{"formula": "Fe3Ni4Pt", "sg": "Pmma, orthorhombic", "xc": "r²SCAN", "mean Bader effective charge Q_B of Fe [e]": 0.46, "mean Bader effective charge Q_B of Ni [e]": -0.13, "mean Bader effective charge Q_B of Pt [e]": -0.88}